compound	symmetry	method	alloy formation enthalpy from the Cmc21 parent compounds IF3 and ClF3 [meV per atom]	mh* (harmonic average over directions) [m0]
I3ClF12	Cm	rev-vdW-DF2	7.705	1.632